Simulation summary

When the band of the Si-O stretch of OH bonded to Si (the 2nd highest in wavenumber of 3 such; 2 modes per cell) at the reacting site before the step O-H* + O-SiMe2(NMe2)* → (O)2SiMe2* + HNMe2 (earlier: SiMe2(NMe2)2 binds at O-H and loses NMe2 as HNMe2) on amorphous SiO2 surface with 4.1 OH groups per nm² (cell area 1.5 nm²) is calculated with rev-vdW-DF2 (remark: not checked against measurements; one small patch, and a learned potential made the glass), the infrared intensity (per cell, field normal to the surface) is 120 km/mol.